First-principles data

crystal  space group  case  functional  remark  highest-frequency Γ mode without LO–TO splitting [cm^-1]
AlAsO4 (aluminium arsenate)  P3121  biaxially strained by +0.75% in the (0001) plane  r2SCAN meta-GGA  without LO-TO splitting  1026